First-principles data

- GeSi2S6 (C2/c): r2SCAN+rVV10 formation energy -0.58 eV/atom
- Fe3InGe2 (P6/mmm): DFT (r2SCAN) formation energy 0.01 eV/atom
- NdSb (P4/mmm), no spin: DFT (r2SCAN) formation energy -1.10 eV/atom [expt.: NdSb (NaCl type, Fm-3m): formation enthalpy -58.8 kcal/mol]
- LuInO3 (P63cm): r2SCAN+rVV10 formation energy -2.88 eV/atom
- HfNi12Zn3 (Im-3m): DFT (r2SCAN) formation energy -0.20 eV/atom
- BiSnO2Br (I4mm): HSE06+D3 formation energy -1.22 eV/atom
- MgAg6Sn (P4/mmm): r2SCAN+rVV10 formation energy -0.04 eV/atom
- Sr2SnS4 (Ama2): hybrid DFT (HSE06) formation energy -1.54 eV/atom
- SrRu4Sb12 (Im-3): DFT (r2SCAN) formation energy -0.36 eV/atom
- Hf3GeO8 (P-43m): r2SCAN+rVV10 formation energy -3.38 eV/atom
- Re2C (R3m): DFT (r2SCAN) formation energy 0.05 eV/atom
- Ni7PtGe8 (P-1): DFT (r2SCAN) formation energy -0.29 eV/atom
- Ho2AlS (R-3m): r2SCAN+rVV10 formation energy -1.31 eV/atom
- CuAu-I ordered InGaAs2 (P-4m2): B3LYP formation energy -0.40 eV/atom
- β-Cu2V2O7: DFT (r2SCAN) formation energy -1.89 eV/atom
- ErNiRh2B (P4/mmm): DFT (r2SCAN) formation energy -0.80 eV/atom
- Ba5Sb2O2 (Cc): r2SCAN+rVV10 formation energy -2.00 eV/atom
- MgMo2O6 (P21/c): hybrid DFT (HSE06) formation energy -2.06 eV/atom
- Ba3GeO4 (Pmn21): DFT (r2SCAN) formation energy -2.46 eV/atom
- TiVN (P31m): DFT (r2SCAN) formation energy -1.26 eV/atom
- BaAg2GeS4 (I222), without spin polarization: DFT (r2SCAN) formation energy -0.93 eV/atom
- gamma-In2Se3: DFT (r2SCAN) formation energy -0.69 eV/atom [expt.: In2Se3 (phase not stated): formation enthalpy -0.6766 eV/atom (298.15 K)]
- Ho2CdH2 (I4/mmm): DFT (r2SCAN) formation energy -0.66 eV/atom
- Hf5ZrC4 (C2/m): DFT (r2SCAN) formation energy -0.85 eV/atom